Compound & Case & Functional & Remark & Result \\
\hline
dicobalt hexacarbonyl tert-butylacetylene adsorbed on amorphous SiO2 with 4.1 OH per nm² & molecular adsorption, coverage 0.69 nm⁻² & rev-vdW-DF2//r²SCAN+rVV10 & the same calculation in r2SCAN+rVV10 missed its lab check; one small patch, and a learned potential made the glass; the surface is metastable, as it has a lower form & adsorption energy (negative if bound) -0.81 eV \\
glassy InGaZnO$_{4}$ & H atom (neighbours Ga at 1.61 Å (which has 3 O), Zn at 1.75 Å (3 O); nearest O at 2.53 and 2.66 Å) at interstitial H (charge -1; as H on metal; nearest metals Ga at 1.6 Å, Zn at 1.7 Å, In at 2.9 Å, Zn at 3.0 Å and Zn at 3.5 Å) & HSE06 on r²SCAN geometries & such values missed their lab check, which had only other elements; a learned potential made the glass; usually not the lowest form at this charge; includes a lasting rearrangement of the glass & quadrupole coupling C_Q of ²H 0.057 MHz; field-gradient asymmetry η 0.65 \\
free pair of neutral carbon and vanadium atoms & lowest state found, E(AB) − E(A) − E(B) & scalar-relativistic PBE0 & not checked against measurements & interaction energy (1.4 Å apart) -2.810 eV \\
Ni(iPr-amd)2 adsorbed on Al/Ni-terminated NiAl(110) precovered with 8.5 H per nm² & 1.64 nm² cell, iPr-amd: N,N'-diisopropylacetamidinate & r²SCAN+rVV10//rev-vdW-DF2 & the same calculation in rev-vdW-DF2 missed its lab check on clean surfaces & adsorption energy (negative if bound) -1.13 eV \\
a free-standing (111) film of 5 cation layers cut from non-polar orthorhombic (Pbcn) HfO2 & indexed on a 4.9 × 5.7 × 5.2 Å cell, in-plane lattice relaxed, with areas as cut, bare & r²SCAN+rVV10 & not checked against measurements; the film left that phase as it relaxed, and what it became depends on the search & mean bond length in cation layer 1 (counted from the surface, mean of both faces) 2.093 Å; mean bond length in cation layer 2 (counted from the surface, mean of both faces) 2.112 Å; mean bond length in cation layer 3 (counted from the surface, mean of both faces) 2.112 Å \\
Mo (110), bare & MoO2Br2 adsorbed on a full inhibitor layer of bis(dimethylamino)dimethylsilane (bound by SiMe2(NMe2)2 → SiC6H17N2* + ½ H2; 2.0 per nm²), less one molecule per cell,, 1.54 nm² surface unit cell, gas-phase pressure of 10 Pa & transition-state theory on r²SCAN+rVV10 & not checked against measurements; with estimated vibrations & log10 of the equilibrium fractional coverage by the intact molecule, ignoring reactions (400 °C) 0.0 \\
an isolated pair of neutral O and Rb atoms & lowest electronic state found, head-on collision, by centre-of-mass energy & scalar-relativistic ωB97M-V & not checked against measurements & distance of closest approach (at 1 eV) 1.572 Å; distance of closest approach (at 3 eV) 1.471 Å; distance of closest approach (at 10 eV) 1.277 Å; distance of closest approach (at 30 eV) 1.071 Å; distance of closest approach (at 100 eV) 0.847 Å; distance of closest approach (at 300 eV) 0.640 Å \\
Ir(111) surface with a 1/4 ML (2×2) oxygen overlayer in fcc hollow sites & Si atom (in SiH2; bonded to 2 H, and to O and Ir of the surface) of reacted SiH4 (split into SiH2 (on Ir and O) and 2 × H (on Ir)), θ = 0.98 nm⁻² & r²SCAN ΔSCF on r²SCAN+rVV10 geometries & its lab check passed, but had no case like this; other products may be lower & core-level Si 2p3/2 binding energy (from the Fermi level, calibrated to one measured line) 100.03 eV \\
Si3N4 & recoiling N atom, β-Si3N4 structure, off the threefold axes, bonded to 3 Si, 182-atom cell at 0 K, kicked along [-0.17 0.03 0.14 1], 56° from pointing at a bonded neighbour, on a line that passes 1.4 Å from the Si atom 1.0 Å ahead, one trajectory after a recoil of 20.6 eV & PBEsol on r²SCAN geometries & not checked against measurements & energy stored in the relaxed damage 9.12 eV \\
missing oxygen atom in amorphous In-Ga-Zn oxide with In, Ga and Zn in the atomic ratio 4:2:3 & 168-atom model no. 2 & HSE06 (relaxed in HSE06) + transition-state theory with r²SCAN prefactors & a learned potential made the glass; not checked against measurements & activation energy of the defect's diffusivity (charge +2, 100 to 400 °C) 1.18 eV; log10 of the diffusivity's Arrhenius prefactor in cm²/s (charge +2, 100 to 400 °C) -1.0 \\
gaseous Ta(NtBu)(OH)3⁻ & doublet, anion of: (tert-butylimido)trihydroxotantalum & ωB97X-D3(BJ) & the ion is at best metastable & zero-point energy 4.483 eV \\
H⁻ formation from gaseous SiHI by electron-induced ion-pair dissociation, leaving SiI⁺ & - & CCSD(T)//ωB97X-D3(BJ) & not checked against measurements & thermochemical threshold energy at 0 K 9.50 eV \\